Calculated properties

Within PBEsol on rescaled r2SCAN geometries, a pair of substitutional tantalum (replacing molybdenum) and interstitial carbon atoms in molybdenum (Im-3m) (108-atom host supercell) (remark: not checked against measurements; only an order of magnitude, with no vibrational entropy) is found to have a log₁₀ K_pair at 100 °C (dilute-limit equilibrium ratio of pair concentration to the product of isolated-solute concentrations, all per host atom) of 2.6 and a log₁₀ K_pair at 400 °C (dilute-limit equilibrium ratio of pair concentration to the product of isolated-solute concentrations, all per host atom) of 1.8.